Calculated properties

amorphous InGaZnO4 with a low mass density of 5.24 g cm⁻³, Zn atom (bonded to 4 O; to 5 O without the defect; 2.47 Å from the defect) at an O vacancy (charge 0; the missing O was bonded to 2 In and 2 Zn; nearest metals In at 2.1 Å, In at 2.1 Å, Zn at 2.5 Å, Zn at 2.6 Å and Ga at 3.7 Å) by DFT (r2SCAN) (remark: not checked against measurements; a learned potential made the glass; includes a lasting rearrangement of the glass; with the core hole its sign may differ) -> initial-state Zn 1s binding-energy shift (relative to its element's mean in the defect-free film) 0.28 eV, initial-state Zn 1s binding-energy shift (relative to the same atom without the defect) -0.15 eV
amorphous Ga-Zn oxide (Ga:Zn = 1:5), Zn atom (bonded to 4 O; 3.68 Å from the defect) at interstitial H (charge -1; as H on metal; nearest metals Zn at 1.6 Å, Zn at 2.7 Å, Zn at 2.8 Å, Zn at 3.0 Å and Zn at 3.2 Å) by DFT (r2SCAN) (remark: not checked against measurements; a learned potential made the glass; usually not the lowest form at this charge; includes a lasting rearrangement of the glass; without the cell's charged background, about 0.2 eV higher per unit of positive charge; with the core hole its sign may differ) -> initial-state Zn 1s binding-energy shift (relative to its element's mean in the defect-free film) 0.07 eV, initial-state Zn 1s binding-energy shift (relative to the same atom without the defect) 0.05 eV
amorphous 1:3:6 indium-gallium-zinc oxide, Zn atom (bonded to 5 O; to 4 O without the defect; 2.52 Å from the defect) at interstitial H (charge -1; as a hydroxyl; nearest metals Ga at 2.3 Å, Zn at 2.4 Å, Zn at 2.5 Å, Zn at 2.6 Å and Zn at 2.6 Å) by DFT (r2SCAN) (remark: not checked against measurements; a learned potential made the glass; metals trap two of the electrons, and in HSE06 such forms are almost never as stable as charge +1; includes a lasting rearrangement of the glass; without the cell's charged background, about 0.2 eV higher per unit of positive charge; with the core hole its sign may differ) -> initial-state Zn 1s binding-energy shift (relative to its element's mean in the defect-free film) -0.31 eV, initial-state Zn 1s binding-energy shift (relative to the same atom without the defect) -0.36 eV
amorphous In-Zn oxide (In:Zn = 1:5), Zn atom (bonded to 4 O; 2.51 Å from the defect) at an O vacancy holding two H (charge 0; as two H on metals; the missing O was bonded to 3 In; nearest metals In at 2.0 Å, In at 2.3 Å, In at 2.8 Å, Zn at 3.5 Å and Zn at 3.6 Å) by DFT (r2SCAN) (remark: not checked against measurements; a learned potential made the glass; with the core hole its sign may differ) -> initial-state Zn 1s binding-energy shift (relative to its element's mean in the defect-free film) 0.39 eV, initial-state Zn 1s binding-energy shift (relative to the same atom without the defect) 0.08 eV